Simulation summary

compound; case; method; remark; result
TiCl4 on monoclinic ZrO2(001) after fluorination to 7.5 bridging F per square nanometre; molecularly adsorbed at 0.93 per nm²; HSE06-D3//r2SCAN+rVV10; not checked against measurements; adsorption energy, negative when adsorption is favourable -2.16 eV
atomic F adsorbed on α-cristobalite SiO2(101) with 4.9 single silanols per nm²; coverage 0.61 per nm²; HSE06-D3//r2SCAN+rVV10; "the same calculation in r2SCAN+rVV10 missed its lab check; at best metastable, as a reacted form is lower in r2SCAN+rVV10; a bond of the surface opens"; "adsorption energy, negative when adsorption is favourable -0.85 eV; E(adsorbate/surface) − E(surface) − ½E(F2) -0.08 eV"
RuO4/hydroxylated anatase TiO2(001), terminal OH density 4.7 nm⁻²; molecularly adsorbed at 0.78 per nm²; RPBE-D3//r2SCAN+rVV10; "not checked against measurements; the real surface's reconstruction is left out"; adsorption energy, negative when adsorption is favourable -0.55 eV
GaCl3 adsorbed on amorphous InGaZnO4 with 6.9 OH per nm²; coverage 0.86 per nm², intact; r2SCAN+rVV10; "not checked against measurements; one small patch, and a learned potential made the glass; counts from the monomer, though the vapour can be largely dimers; the surface is metastable, as it has a lower form; at best metastable, as a reacted form is lower in r2SCAN+rVV10"; adsorption energy, negative when adsorption is favourable -2.22 eV
aniline adsorbed on bare Cu2O(111); molecularly adsorbed at 0.81 per nm²; ωB97M-V//r2SCAN+rVV10; -; adsorption energy, negative when adsorption is favourable -1.99 eV
SiMe3(NHSiMe3) adsorbed on fluorinated monoclinic HfO2(-111), with 18.3 F per nm²; molecularly adsorbed at 0.76 per nm²; ωB97M-V//r2SCAN+rVV10; "not checked against measurements; the surface is metastable, as it has a lower form; a bond of the surface opens"; adsorption energy, negative when adsorption is favourable -0.76 eV
CH3OH on Ru/Si-terminated RuSi(110) (CsCl prototype); -; rev-vdW-DF2; this method missed its lab check; "surface binding energy of the adsorbate, Eb (negative if bound) -0.59 eV; reaction energy to form it from the gases CH4, H2O and H2 0.59 eV"
(3-aminopropyl)triethoxysilane adsorbed on TiN(111), with a full layer of NH in the places of the next N; molecularly adsorbed at 0.68 per nm²; rev-vdW-DF2; "not checked against measurements; an idealized termination"; adsorption energy, negative when adsorption is favourable -0.83 eV
AlHF2_ads on ruthenium (0001); -; rev-vdW-DF2; this method missed its lab check; "surface binding energy of the adsorbate, Eb (negative if bound) -2.41 eV; formation energy relative to Al(s), HF(g) and H2(g) -4.62 eV"
NH3 on NH-precovered Rh(111) (7.9 NH/nm²); in-plane cell area 1.01 nm²; r2SCAN+rVV10//rev-vdW-DF2; "the same calculation in rev-vdW-DF2 missed its lab check on clean surfaces; the slab's lower magnetic state isn't used"; surface binding energy of the adsorbate, Eb (negative if bound) -0.37 eV
NH2 adsorption complex on clean Ti(0001); molecularly adsorbed at 0.84 per nm²; r2SCAN+rVV10; "this method missed its lab check; the slab's magnetism is unchecked; the slab's magnetism is probably much exaggerated; at best metastable, as a reacted form is lower in r2SCAN+rVV10"; adsorption energy, negative when adsorption is favourable -4.20 eV
HfCl4 on the clean diamond(100)-(2×1) surface with symmetric dimers; molecularly adsorbed at 0.99 per nm²; ωB97M-V//r2SCAN+rVV10; the same calculation in r2SCAN+rVV10 missed its lab check; adsorption energy, negative when adsorption is favourable -1.84 eV
AlCl3 adsorbed on Al-terminated RuAl(100) precovered with 3.1 (Cp) per nm²; in-plane cell area 1.61 nm²; optB88-vdW//rev-vdW-DF2; "the same calculation in rev-vdW-DF2 missed its lab check on clean surfaces; an adsorbed state may be short-lived"; surface binding energy of the adsorbate, Eb (negative if bound) -1.34 eV
ZrCp(NMe2)3 adsorbed on Si(110), with one H on each top Si atom; coverage 0.80 per nm², intact; r2SCAN+rVV10; not checked against measurements; adsorption energy, negative when adsorption is favourable -0.60 eV
CH2NH adsorbed on Si-terminated ZrSi2(021) (axes c < a < b); -; optB88-vdW//rev-vdW-DF2; the same calculation in rev-vdW-DF2 missed its lab check; "surface binding energy of the adsorbate, Eb (negative if bound) -1.91 eV; reaction energy to form it from the gases CH4, NH3 and H2 0.44 eV"
HF on the GaN(0001) surface with three Cl atoms per four top-layer Ga; molecularly adsorbed at 0.95 per nm²; r2SCAN+rVV10; "not checked against measurements; distant slab atoms move, so it may depend on the cell's size; the slab has an unscreened polarization field"; adsorption energy, negative when adsorption is favourable -0.53 eV